Relaxed structures from a DFT study of an adatom of Si on free-standing monolayer 1T-PtSe2

They can include metastable forms and reference structures, such as a clean host or a free molecule. Learned potentials proposed many of the starting structures, and made any amorphous part.

A slab (Pt25Se50Si, charge -2), relaxed in r2SCAN+rVV10:
76
Lattice="18.4222 0 0 -9.2111 15.9541 0 0 0 19" pbc="T T F"
Se 3.938 4.419 7.398
Se 1.968 1.142 7.504
Se 11 4.284 7.538
Se 5.549 1.042 7.596
Se 9.208 1.032 7.635
Se 12.764 1.076 7.564
Se 16.509 1.08 7.621
Se 7.383 4.265 7.56
Se 14.739 4.272 7.601
Se -1.845 7.447 7.636
Se 1.829 7.446 7.648
Se 5.535 7.481 7.617
Se 9.187 7.458 7.591
Se 12.896 7.461 7.615
Se -0.026 4.188 7.683
Se -3.685 10.628 7.651
Se 0.01 10.634 7.676
Se 11.042 10.642 7.705
Se -5.568 13.788 7.665
Se -1.832 13.812 7.658
Se 1.899 13.802 7.748
Se 3.701 10.673 7.775
Se 7.355 10.717 7.799
Se 9.084 13.719 7.883
Se 5.652 13.803 8.018
Pt 0.015 0.014 8.865
Pt 3.689 0.004 8.923
Pt 1.87 3.197 8.889
Pt 5.532 3.195 8.874
Pt 9.204 3.19 8.906
Pt 12.836 3.218 8.888
Pt 3.687 6.372 8.922
Pt 7.36 6.373 8.918
Pt 11.038 6.384 8.905
Pt 14.729 6.382 8.945
Pt 16.509 3.185 8.993
Pt -0.006 6.352 8.959
Pt 9.219 9.543 9.011
Pt -5.522 9.564 8.982
Pt -1.842 9.563 8.978
Pt 1.835 9.558 9.015
Pt -3.688 12.756 8.974
Pt 0.003 12.755 9.012
Pt -1.847 15.948 8.962
Pt 1.827 15.952 9.01
Pt 14.717 0.092 9.07
Pt 5.517 9.557 9.059
Pt 11.046 12.743 9.069
Pt 3.698 12.761 9.165
Pt 7.38 12.621 9.404
Se 7.355 2.134 10.25
Se 3.681 2.159 10.177
Se 1.856 5.258 10.221
Se 5.522 5.296 10.218
Se 9.206 5.308 10.222
Se 12.864 5.322 10.238
Se -7.387 14.96 10.248
Se 11.04 2.153 10.262
Se 14.612 2.235 10.305
Se -1.859 5.318 10.285
Se 3.654 8.448 10.333
Se -3.682 8.491 10.293
Se -0.013 8.48 10.302
Se 7.373 8.453 10.313
Se 11.067 8.463 10.29
Se -5.49 11.683 10.329
Se -1.852 11.691 10.307
Se -3.695 14.885 10.294
Se -0.018 14.884 10.338
Si 7.453 15.786 10.326
Se 1.797 11.672 10.379
Se 3.675 14.961 10.406
Se -0.404 1.877 10.517
Se 9.339 11.544 10.491
Se 5.429 11.572 10.561
Se 7.491 13.994 11.602

A slab (Pt25Se50Si, charge -2), relaxed in r2SCAN+rVV10:
76
Lattice="18.4222 0 0 -9.2111 15.9541 0 0 0 19" pbc="T T F"
Se 1.991 1.112 7.502
Se 12.75 1.112 7.501
Se 3.763 4.287 7.518
Se 10.978 4.287 7.518
Se 5.54 1.033 7.624
Se 9.2 1.033 7.623
Se 16.581 1.062 7.609
Se 7.37 4.24 7.568
Se 0.01 4.26 7.561
Se 14.73 4.26 7.561
Se 5.543 7.434 7.57
Se 9.197 7.435 7.571
Se -1.841 7.468 7.573
Se 1.853 7.464 7.586
Se 12.887 7.465 7.588
Se -3.693 10.65 7.628
Se 0.011 10.649 7.626
Se 3.702 10.666 7.699
Se 7.371 10.662 7.708
Se 11.038 10.666 7.701
Se -5.581 13.811 7.699
Se -1.841 13.827 7.65
Se 1.898 13.811 7.697
Se 5.659 13.779 7.934
Se 9.082 13.779 7.935
Pt -1.841 3.219 8.894
Pt 1.87 3.215 8.868
Pt 5.529 3.183 8.903
Pt 9.212 3.183 8.903
Pt 12.871 3.215 8.867
Pt -3.685 6.388 8.891
Pt 0.003 6.389 8.891
Pt 3.688 6.373 8.894
Pt 7.37 6.36 8.902
Pt 11.052 6.373 8.895
Pt -1.841 9.576 8.932
Pt 3.684 0.001 8.969
Pt 11.057 0.001 8.967
Pt -0.003 0.055 8.983
Pt 14.743 0.055 8.983
Pt 5.518 9.537 8.98
Pt 9.222 9.537 8.981
Pt -5.524 9.57 8.959
Pt 1.843 9.57 8.957
Pt -3.691 12.762 8.975
Pt 0.009 12.762 8.974
Pt -1.841 15.948 8.971
Pt 3.705 12.755 9.092
Pt 11.035 12.755 9.094
Pt 7.37 12.585 9.332
Se 3.677 2.157 10.226
Se 11.064 2.156 10.226
Se -1.841 5.34 10.21
Se 1.84 5.32 10.21
Se 5.52 5.307 10.218
Se 9.22 5.307 10.218
Se 12.9 5.319 10.211
Se -3.673 8.494 10.248
Se -0.009 8.494 10.247
Se 7.37 2.134 10.258
Se -0.02 2.18 10.256
Se 14.76 2.18 10.255
Se 3.665 8.462 10.271
Se 7.37 8.452 10.268
Se 11.075 8.462 10.273
Se -5.489 11.674 10.328
Se -1.841 11.69 10.278
Se 1.807 11.674 10.326
Se -3.689 14.88 10.317
Se 0.007 14.88 10.316
Se -7.386 14.954 10.325
Se 3.704 14.954 10.323
Se 5.429 11.534 10.468
Se 9.311 11.534 10.47
Si 7.37 15.884 10.46
Se 7.369 13.922 11.499

A slab (Pt25Se50Si, charge -2, net moment 2 μB), relaxed in r2SCAN+rVV10:
76
Lattice="18.4222 0 0 -9.2111 15.9541 0 0 0 19" pbc="T T F"
Se 12.776 1.096 7.444
Se 5.537 1.028 7.536
Se 9.203 1.027 7.538
Se 1.953 1.089 7.454
Se 16.582 1.058 7.534
Se 7.372 4.237 7.477
Se 0.015 4.261 7.474
Se 3.727 4.269 7.457
Se 11.013 4.263 7.455
Se 14.726 4.272 7.472
Se 5.539 7.44 7.487
Se 9.201 7.443 7.485
Se -1.842 7.47 7.497
Se 1.857 7.469 7.507
Se 12.891 7.471 7.509
Se -3.691 10.655 7.557
Se 0.007 10.652 7.553
Se 3.7 10.676 7.614
Se 11.038 10.676 7.607
Se -5.583 13.819 7.607
Se -1.83 13.828 7.57
Se 1.883 13.819 7.613
Se 7.373 10.699 7.66
Se 5.659 13.795 7.834
Se 9.079 13.782 7.868
Pt -1.838 3.228 8.811
Pt 1.866 3.216 8.798
Pt 5.534 3.182 8.816
Pt 9.211 3.185 8.818
Pt 12.875 3.217 8.794
Pt -3.684 6.393 8.812
Pt 0.006 6.39 8.81
Pt 3.691 6.374 8.812
Pt 7.373 6.361 8.81
Pt 11.052 6.374 8.809
Pt 3.69 0 8.891
Pt 11.052 0.003 8.89
Pt 0.005 0.064 8.93
Pt 14.732 0.059 8.92
Pt 5.508 9.533 8.897
Pt 9.231 9.539 8.895
Pt -5.523 9.573 8.883
Pt -1.845 9.577 8.857
Pt 1.851 9.572 8.88
Pt -3.695 12.764 8.898
Pt 0.011 12.761 8.897
Pt -1.841 15.948 8.887
Pt 11.06 12.748 9.014
Pt 3.704 12.753 9.012
Pt 7.356 12.603 9.275
Se -1.838 5.35 10.132
Se 1.845 5.329 10.139
Se 5.53 5.307 10.131
Se 9.217 5.314 10.134
Se 12.901 5.326 10.135
Se 7.371 2.14 10.17
Se 0.011 2.223 10.168
Se 3.687 2.158 10.151
Se 11.06 2.16 10.152
Se 14.734 2.217 10.161
Se 7.379 8.445 10.181
Se -3.658 8.481 10.184
Se -0.009 8.493 10.167
Se 3.669 8.45 10.199
Se 11.066 8.46 10.187
Se -1.829 11.686 10.205
Se -3.686 14.883 10.23
Se 0.006 14.884 10.232
Si 7.366 15.592 10.245
Se -5.485 11.662 10.263
Se 1.799 11.667 10.252
Se -7.362 14.941 10.258
Se 3.692 14.945 10.253
Se 5.424 11.516 10.389
Se 9.332 11.524 10.386
Se 7.351 13.849 11.556

A slab (Pt25Se50Si), relaxed in r2SCAN+rVV10:
76
Lattice="18.4222 0 0 -9.2111 15.9541 0 0 0 19" pbc="T T F"
Pt 0.002 0.001 7.976
Se 2.116 1.219 8.056
Se 16.311 1.222 8.055
Se 9.215 13.515 8.056
Se 5.532 1.044 8.329
Se 12.894 1.045 8.329
Se 9.213 1.053 8.334
Se 0.002 4.244 8.31
Se 3.672 4.267 8.329
Se 7.372 4.255 8.311
Se 11.054 4.256 8.311
Se 14.754 4.268 8.33
Se -1.841 7.444 8.336
Se 1.845 7.444 8.336
Se 9.213 7.444 8.311
Se 5.519 7.451 8.333
Se 12.907 7.451 8.334
Se -3.683 10.636 8.337
Se 0.002 10.636 8.335
Se 3.688 10.636 8.335
Se 7.353 10.643 8.328
Se 11.074 10.643 8.33
Se -5.533 13.832 8.311
Se -1.841 13.828 8.336
Se 1.845 13.828 8.335
Se 5.538 13.833 8.309
Pt 3.684 0.014 9.621
Pt 14.743 0.015 9.62
Pt 1.855 3.18 9.62
Pt 5.531 3.192 9.632
Pt 9.213 3.19 9.642
Pt 12.895 3.193 9.632
Pt 16.571 3.181 9.621
Pt 7.37 6.382 9.641
Pt 11.056 6.382 9.642
Pt 9.213 9.57 9.632
Pt 7.385 12.76 9.62
Pt 11.043 12.759 9.622
Pt -3.679 6.381 9.663
Pt 0.002 6.377 9.651
Pt 3.683 6.381 9.662
Pt -5.524 9.576 9.663
Pt -1.839 9.573 9.661
Pt 1.844 9.573 9.66
Pt 5.528 9.576 9.661
Pt -3.686 12.766 9.652
Pt 0.002 12.762 9.66
Pt 3.691 12.766 9.65
Pt -1.843 15.952 9.663
Pt 1.847 15.952 9.662
Si 0.002 0 10.174
Se 3.69 2.129 10.951
Se 7.368 2.135 10.968
Se 11.058 2.136 10.968
Se 14.736 2.13 10.951
Se 0.002 2.166 11.023
Se -1.825 5.313 10.99
Se 1.83 5.312 10.99
Se 5.534 5.312 10.968
Se 9.213 5.318 10.962
Se 12.892 5.312 10.968
Se -3.678 8.512 10.993
Se 0.003 8.502 10.98
Se 3.683 8.512 10.991
Se 7.379 8.508 10.967
Se 11.047 8.507 10.968
Se -5.522 11.715 10.991
Se -1.845 11.703 10.98
Se 1.851 11.703 10.979
Se 5.527 11.716 10.989
Se 9.213 11.696 10.951
Se -7.333 14.871 11.024
Se -3.694 14.88 10.991
Se 0.002 14.886 10.992
Se 3.699 14.881 10.989
Se 7.337 14.872 11.022

A slab (Pt25Se50Si), relaxed in HSE06:
76
Lattice="18.4601 0 0 -9.23 15.9869 0 0 0 19" pbc="T T F"
Pt -0.004 0.007 7.973
Se 2.127 1.226 8.105
Se 16.329 1.229 8.093
Se 9.229 13.536 8.107
Se 5.539 1.048 8.378
Se 12.921 1.047 8.373
Se 9.23 1.054 8.381
Se 0.003 4.255 8.353
Se 3.68 4.273 8.375
Se 7.386 4.264 8.358
Se 11.074 4.265 8.356
Se 14.784 4.274 8.37
Se -1.846 7.46 8.381
Se 1.848 7.46 8.382
Se 5.53 7.467 8.38
Se 9.231 7.46 8.357
Se 12.932 7.468 8.379
Se -3.693 10.66 8.384
Se 0.001 10.659 8.382
Se 3.694 10.658 8.383
Se 7.37 10.667 8.375
Se 11.092 10.67 8.377
Se -5.544 13.86 8.36
Se -1.846 13.857 8.385
Se 1.847 13.856 8.383
Se 5.546 13.858 8.356
Pt 14.772 0.013 9.643
Pt 1.858 3.188 9.646
Pt 16.606 3.187 9.64
Pt 7.397 12.786 9.648
Pt 3.69 0.013 9.651
Pt 5.541 3.199 9.659
Pt 9.231 3.197 9.666
Pt 12.922 3.199 9.653
Pt -3.688 6.394 9.684
Pt 0.001 6.389 9.674
Pt 3.69 6.394 9.686
Pt 7.385 6.396 9.666
Pt 11.077 6.396 9.665
Pt -5.537 9.597 9.687
Pt -1.845 9.592 9.685
Pt 1.847 9.592 9.685
Pt 5.539 9.596 9.687
Pt 9.231 9.591 9.657
Pt -3.696 12.793 9.679
Pt 0.001 12.789 9.686
Pt 3.698 12.793 9.676
Pt 11.063 12.787 9.65
Pt -1.848 15.985 9.689
Pt 1.85 15.985 9.687
Si 0.004 0 10.162
Se 14.767 2.134 10.949
Se 3.696 2.135 10.956
Se 7.383 2.141 10.973
Se 11.081 2.141 10.97
Se 0.001 2.166 11.018
Se -1.832 5.319 10.987
Se 1.834 5.321 10.991
Se 5.545 5.323 10.971
Se 9.231 5.33 10.964
Se 12.918 5.322 10.968
Se -3.688 8.528 10.993
Se 0.001 8.519 10.982
Se 3.69 8.528 10.994
Se 7.394 8.525 10.971
Se 11.068 8.525 10.971
Se -5.538 11.74 10.994
Se -1.85 11.726 10.984
Se 1.853 11.727 10.983
Se 5.539 11.74 10.992
Se 9.23 11.721 10.957
Se -7.354 14.906 11.027
Se -3.704 14.914 10.995
Se 0.002 14.918 10.996
Se 3.708 14.915 10.991
Se 7.358 14.908 11.022

A slab (Pt25Se50Si, charge +2), relaxed in HSE06:
76
Lattice="18.4601 0 0 -9.23 15.9869 0 0 0 19" pbc="T T F"
Se 7.373 4.262 7.448
Se 11.088 4.262 7.447
Se 9.231 7.48 7.448
Se 5.497 1.042 7.538
Se 9.231 1.048 7.484
Se 12.964 1.042 7.538
Se 3.647 4.249 7.537
Se 14.814 4.249 7.537
Se -1.827 7.466 7.544
Se 1.828 7.466 7.544
Se 5.519 7.478 7.484
Se 12.943 7.478 7.484
Se -3.682 10.68 7.544
Se 3.684 10.68 7.544
Se 7.379 10.715 7.537
Se 11.082 10.715 7.537
Se -1.855 13.845 7.544
Se 1.856 13.845 7.544
Se 1.822 1.057 7.602
Se 16.639 1.057 7.602
Se 0.001 4.245 7.595
Se 0.001 10.664 7.556
Se -5.558 13.874 7.596
Se 5.559 13.874 7.596
Se 9.231 13.892 7.602
Pt 7.387 0.008 8.815
Pt 11.074 0.008 8.815
Pt 5.55 3.21 8.792
Pt 9.231 3.205 8.755
Pt 12.911 3.21 8.792
Pt -3.695 6.402 8.815
Pt 3.696 6.402 8.815
Pt 7.386 6.4 8.755
Pt 11.075 6.4 8.755
Pt -5.539 9.595 8.815
Pt -1.846 9.598 8.85
Pt 1.847 9.598 8.85
Pt 5.54 9.595 8.815
Pt 9.231 9.586 8.792
Pt 0.001 12.795 8.85
Pt 0 0.007 8.936
Pt 3.707 0.031 8.9
Pt 14.754 0.031 8.9
Pt 1.875 3.205 8.899
Pt 16.586 3.205 8.899
Pt 0.001 6.4 8.868
Pt -3.692 12.796 8.869
Pt 3.693 12.796 8.869
Pt 7.399 12.771 8.9
Pt 11.063 12.771 8.899
Se 9.231 5.335 10.049
Se 7.401 2.163 10.086
Se 11.061 2.163 10.086
Se 5.569 5.336 10.086
Se 12.892 5.336 10.086
Se -3.714 8.52 10.12
Se 3.715 8.52 10.12
Se 7.399 8.506 10.086
Se 11.063 8.506 10.086
Se 0.001 14.952 10.12
Se 3.754 2.173 10.179
Se 14.708 2.173 10.179
Se -1.872 5.348 10.165
Se 1.873 5.348 10.165
Se 0.001 8.533 10.157
Se -5.54 11.701 10.166
Se -1.845 11.729 10.158
Se 1.846 11.729 10.158
Se 5.541 11.701 10.166
Se 9.231 11.66 10.178
Se -3.667 14.943 10.166
Se 3.669 14.943 10.166
Se 0.001 2.198 10.305
Se -7.333 14.897 10.306
Se 7.334 14.898 10.306
Si 0 0.006 11.553

A slab (Pt25Se50Si, charge +1, net moment 1 μB), relaxed in HSE06:
76
Lattice="18.4601 0 0 -9.23 15.9869 0 0 0 19" pbc="T T F"
Se 12.831 1.078 7.516
Se 1.992 1.153 7.478
Se 7.346 4.282 7.532
Se 11.025 4.294 7.472
Se 14.814 4.286 7.55
Se 9.19 7.488 7.529
Se 12.939 7.482 7.541
Se 9.229 1.04 7.575
Se 5.566 1.07 7.555
Se 16.6 1.097 7.579
Se 3.656 4.263 7.631
Se -1.812 7.471 7.614
Se 5.501 7.494 7.619
Se -3.661 10.66 7.602
Se 11.081 10.672 7.614
Se -5.544 13.836 7.598
Se -1.811 13.85 7.619
Se -0.011 4.23 7.656
Se 1.837 7.471 7.654
Se 0.036 10.667 7.661
Se 3.707 10.715 7.734
Se 7.372 10.787 7.744
Se 1.916 13.844 7.707
Se 9.17 13.801 7.77
Se 5.678 13.878 7.949
Pt 0.076 0.008 8.81
Pt 9.211 3.212 8.819
Pt 12.874 3.247 8.792
Pt 11.06 6.412 8.805
Pt 3.712 0.005 8.857
Pt 7.389 0.003 8.899
Pt 11.075 0.021 8.93
Pt 1.88 3.187 8.881
Pt 5.536 3.205 8.864
Pt -3.692 6.408 8.869
Pt -0.006 6.383 8.943
Pt 3.686 6.38 8.927
Pt 7.373 6.404 8.861
Pt -5.521 9.59 8.886
Pt -1.831 9.595 8.927
Pt 9.246 9.582 8.91
Pt -3.675 12.788 8.904
Pt 14.751 0.134 8.995
Pt 16.563 3.199 8.956
Pt 1.855 9.597 8.983
Pt 5.537 9.599 8.993
Pt -7.362 12.768 8.962
Pt 0.021 12.798 8.959
Pt 3.724 12.815 9.09
Pt 7.437 12.721 9.306
Se 11.058 2.202 10.129
Se 9.232 5.34 10.118
Se 12.884 5.356 10.118
Se 3.698 2.116 10.194
Se 7.381 2.16 10.156
Se 14.635 2.288 10.204
Se -1.882 5.341 10.227
Se 1.823 5.27 10.245
Se 5.558 5.318 10.201
Se -3.695 8.517 10.194
Se 7.415 8.493 10.222
Se 11.091 8.496 10.161
Se -5.497 11.706 10.217
Se -1.847 11.731 10.228
Se -3.701 14.927 10.197
Se -0.01 14.946 10.243
Se -7.374 14.956 10.175
Si 7.433 15.802 10.248
Se -0.006 8.513 10.251
Se 3.7 8.483 10.259
Se 1.834 11.723 10.305
Se 3.692 15.023 10.309
Se 5.507 11.634 10.424
Se 9.376 11.591 10.362
Se -0.489 1.82 10.56
Se 7.633 14.055 11.528

A slab (Pt25Se50Si, charge +1, net moment 1 μB), relaxed in HSE06:
76
Lattice="18.4601 0 0 -9.23 15.9869 0 0 0 19" pbc="T T F"
Se 7.379 4.269 7.442
Se 11.079 4.269 7.44
Se 5.529 1.069 7.484
Se 9.229 1.061 7.456
Se 12.928 1.07 7.479
Se 0.002 4.249 7.548
Se 3.669 4.262 7.499
Se 14.789 4.263 7.494
Se -1.834 7.466 7.509
Se 1.836 7.467 7.511
Se 5.528 7.476 7.476
Se 9.23 7.476 7.453
Se 12.932 7.475 7.473
Se -3.689 10.672 7.517
Se 0.001 10.661 7.515
Se 3.691 10.671 7.518
Se 7.386 10.704 7.533
Se 11.075 10.703 7.532
Se -1.858 13.848 7.504
Se 1.859 13.848 7.503
Se 1.805 1.049 7.578
Se 16.658 1.048 7.576
Se -5.568 13.857 7.565
Se 5.571 13.856 7.565
Se 9.231 13.865 7.608
Pt 9.23 3.205 8.746
Pt 3.708 0.027 8.835
Pt 7.384 0.009 8.78
Pt 11.076 0.009 8.779
Pt 14.753 0.027 8.83
Pt 1.86 3.202 8.849
Pt 5.548 3.21 8.771
Pt 12.911 3.21 8.768
Pt 16.6 3.202 8.845
Pt -3.694 6.401 8.791
Pt 0 6.399 8.825
Pt 3.694 6.401 8.794
Pt 7.385 6.398 8.757
Pt 11.076 6.398 8.755
Pt -5.538 9.593 8.803
Pt -1.845 9.597 8.815
Pt 1.846 9.598 8.816
Pt 5.538 9.593 8.805
Pt 9.23 9.583 8.797
Pt -3.692 12.794 8.832
Pt 0.001 12.796 8.806
Pt 3.693 12.794 8.832
Pt 0 0.026 8.941
Pt 7.395 12.764 8.897
Pt 11.067 12.762 8.895
Se 9.231 5.33 10.05
Se 3.739 2.157 10.127
Se 7.397 2.151 10.066
Se 11.064 2.151 10.064
Se 14.722 2.157 10.121
Se -1.864 5.343 10.12
Se 1.863 5.343 10.123
Se 5.556 5.332 10.074
Se 12.905 5.332 10.071
Se -3.701 8.521 10.1
Se 0 8.532 10.12
Se 3.702 8.522 10.102
Se 7.391 8.507 10.087
Se 11.071 8.507 10.086
Se -1.839 11.731 10.118
Se 1.84 11.732 10.118
Se -3.673 14.944 10.116
Se 0.001 14.945 10.083
Se 3.675 14.946 10.113
Se -0.001 2.203 10.243
Se -5.52 11.699 10.151
Se 5.521 11.7 10.152
Se 9.232 11.662 10.18
Se -7.332 14.867 10.294
Se 7.334 14.868 10.297
Si 9.235 15.707 11.56

A slab (Pt25Se50Si, charge +2), relaxed in HSE06:
76
Lattice="18.4601 0 0 -9.23 15.9869 0 0 0 19" pbc="T T F"
Se 7.304 4.271 7.741
Se 11.033 4.275 7.677
Se 9.185 7.483 7.718
Se 9.206 1.035 7.77
Se 5.51 1.057 7.809
Se 12.83 1.062 7.776
Se 12.96 7.455 7.758
Se -3.637 10.642 7.849
Se 11.104 10.678 7.84
Se 3.605 4.241 7.92
Se 14.864 4.231 7.873
Se -1.797 7.444 7.886
Se 1.824 7.456 7.921
Se 5.478 7.51 7.855
Se 0.041 10.65 7.915
Se -5.513 13.821 7.891
Se -1.809 13.828 7.856
Se 1.906 13.831 7.948
Se 1.738 0.999 8.028
Se -0.044 4.181 8.029
Se 3.709 10.724 7.985
Se 7.354 10.786 7.957
Se 9.287 13.862 8.11
Se 16.66 0.991 8.166
Se 5.648 13.95 8.247
Pt 9.188 3.211 9.013
Pt 11.052 6.402 9.002
Pt 5.515 3.201 9.112
Pt 12.846 3.251 9.05
Pt -3.691 6.394 9.131
Pt 7.363 6.401 9.062
Pt -5.507 9.562 9.11
Pt 9.245 9.566 9.104
Pt -1.849 15.985 9.114
Pt 11.03 0.017 9.158
Pt 1.86 3.168 9.24
Pt -0.002 6.376 9.242
Pt 3.689 6.384 9.182
Pt -1.819 9.577 9.186
Pt 1.862 9.591 9.238
Pt 5.544 9.606 9.233
Pt -3.644 12.761 9.169
Pt 0.022 12.784 9.206
Pt -5.498 15.955 9.19
Pt -7.295 12.726 9.263
Pt 3.713 12.816 9.349
Pt 14.614 0.155 9.381
Pt 16.556 3.202 9.388
Pt 7.48 12.739 9.476
Pt -9.103 15.862 9.553
Se 11.007 2.207 10.348
Se 9.219 5.336 10.311
Se 7.378 2.159 10.367
Se 5.572 5.324 10.438
Se 12.851 5.365 10.357
Se -3.699 8.5 10.438
Se 7.428 8.482 10.43
Se 11.081 8.477 10.361
Se 3.715 2.104 10.503
Se 1.852 5.278 10.532
Se -1.896 5.381 10.549
Se 0.009 8.514 10.52
Se 3.719 8.487 10.509
Se -5.446 11.64 10.485
Se -1.825 11.707 10.49
Se -3.648 14.908 10.458
Se -0.034 14.947 10.469
Se 14.534 2.365 10.602
Se 9.382 11.541 10.585
Se 1.837 11.716 10.556
Se -7.149 14.824 10.644
Se 3.565 15.001 10.608
Si 16.416 0.213 10.741
Se 5.554 11.672 10.656
Se -0.537 1.897 11.165
Se 8.202 14.314 11.323

A slab (Pt25Se50Si), relaxed in HSE06:
76
Lattice="18.4601 0 0 -9.23 15.9869 0 0 0 19" pbc="T T F"
Se 9.231 13.606 7.593
Se 5.539 7.434 7.717
Se 9.231 7.404 7.697
Se 12.923 7.435 7.718
Se 7.37 10.621 7.701
Se 11.091 10.622 7.702
Se -3.689 10.664 7.744
Se 3.691 10.664 7.743
Se 5.495 1.062 7.823
Se 9.231 1.055 7.768
Se 12.967 1.062 7.824
Se 3.639 4.214 7.846
Se 7.365 4.224 7.762
Se 11.098 4.224 7.762
Se 14.823 4.215 7.847
Se -1.829 7.458 7.796
Se 1.83 7.458 7.795
Se 0.001 10.669 7.76
Se -5.554 13.884 7.795
Se -1.852 13.865 7.764
Se 1.853 13.865 7.764
Se 5.555 13.884 7.794
Se 1.757 1.113 8.022
Se 16.704 1.113 8.021
Se 0.001 4.275 7.95
Pt 7.384 6.373 9.03
Pt 11.078 6.373 9.03
Pt 9.231 9.548 8.983
Pt 5.538 9.571 9.022
Pt 12.923 9.571 9.023
Pt 7.385 12.714 9.035
Pt 11.076 12.714 9.036
Pt 7.38 -0.001 9.08
Pt 11.082 -0.001 9.08
Pt 5.53 3.19 9.117
Pt 9.231 3.184 9.065
Pt 12.932 3.19 9.117
Pt -3.696 6.406 9.075
Pt 3.697 6.406 9.074
Pt -1.848 9.609 9.065
Pt 1.849 9.609 9.065
Pt -3.697 12.791 9.064
Pt 0.001 12.798 9.061
Pt 3.698 12.79 9.063
Pt 3.682 0.006 9.164
Pt 14.78 0.006 9.164
Pt 0.001 6.442 9.161
Pt 9.23 15.809 9.166
Pt -1.842 3.267 9.294
Pt 1.844 3.267 9.294
Se 9.231 5.325 10.346
Se 7.393 8.507 10.309
Se 11.068 8.507 10.309
Se 9.23 11.642 10.307
Se 7.396 2.13 10.388
Se 11.066 2.13 10.388
Se 5.55 5.347 10.375
Se 12.912 5.347 10.376
Se -3.703 8.54 10.356
Se 3.704 8.54 10.355
Se 0.001 8.597 10.401
Se -5.525 11.682 10.36
Se -1.848 11.735 10.361
Se 1.849 11.735 10.361
Se 5.526 11.682 10.359
Se -3.672 14.901 10.396
Se 0.001 14.923 10.368
Se 3.674 14.901 10.396
Se 3.731 2.134 10.499
Se 14.731 2.133 10.5
Se -1.885 5.454 10.485
Se 1.887 5.454 10.484
Se -7.326 14.797 10.458
Se 7.326 14.794 10.459
Se 0.002 2.845 10.939
Si -0.008 0.492 11.407

A slab (Pt25Se50Si, charge -1, net moment 1 μB), relaxed in HSE06:
76
Lattice="18.4601 0 0 -9.23 15.9869 0 0 0 19" pbc="T T F"
Se 1.978 1.149 7.475
Se 12.785 1.078 7.52
Se 7.385 4.282 7.522
Se 11.016 4.299 7.494
Se 3.826 4.361 7.463
Se 5.559 1.048 7.562
Se 9.216 1.035 7.587
Se 16.548 1.094 7.613
Se 14.784 4.28 7.577
Se -1.848 7.455 7.62
Se 1.819 7.456 7.634
Se 5.529 7.498 7.592
Se 9.2 7.483 7.553
Se 12.92 7.477 7.579
Se -3.696 10.648 7.618
Se -5.581 13.823 7.631
Se -1.84 13.839 7.624
Se -0.047 4.194 7.682
Se 0.004 10.651 7.65
Se 3.693 10.693 7.735
Se 11.058 10.67 7.664
Se 1.894 13.829 7.71
Se 7.36 10.752 7.763
Se 9.104 13.781 7.857
Se 5.654 13.836 7.971
Pt 0.026 0.037 8.834
Pt 1.906 3.214 8.816
Pt 5.548 3.205 8.827
Pt 9.208 3.201 8.836
Pt 12.854 3.228 8.818
Pt 11.051 6.403 8.843
Pt 3.702 0.004 8.869
Pt 11.05 0.001 8.942
Pt -0.018 6.364 8.932
Pt 3.691 6.387 8.885
Pt 7.372 6.394 8.861
Pt 14.752 6.396 8.898
Pt -1.853 9.582 8.93
Pt 12.919 9.587 8.923
Pt -3.699 12.781 8.918
Pt -1.854 15.98 8.904
Pt 14.721 0.099 9.001
Pt 16.523 3.18 8.987
Pt 1.831 9.578 8.968
Pt 5.516 9.575 8.998
Pt 9.231 9.57 8.95
Pt -0.004 12.78 8.956
Pt 11.066 12.776 9.01
Pt 3.697 12.789 9.1
Pt 7.392 12.667 9.345
Se 3.704 2.15 10.124
Se 9.218 5.323 10.14
Se 7.373 2.142 10.163
Se 11.043 2.171 10.155
Se 14.596 2.241 10.225
Se -1.883 5.334 10.239
Se 1.852 5.28 10.183
Se 5.541 5.312 10.159
Se 12.875 5.335 10.155
Se -3.703 8.511 10.218
Se -0.021 8.501 10.24
Se 7.386 8.475 10.237
Se 11.079 8.486 10.206
Se -5.511 11.708 10.246
Se -1.863 11.717 10.231
Se -3.701 14.913 10.216
Se -7.395 14.992 10.179
Si 7.438 15.754 10.218
Se 3.665 8.475 10.258
Se 1.798 11.699 10.301
Se -0.025 14.917 10.255
Se 3.664 14.993 10.318
Se 9.348 11.578 10.404
Se 5.446 11.591 10.458
Se -0.594 1.786 10.606
Se 7.499 14.002 11.537
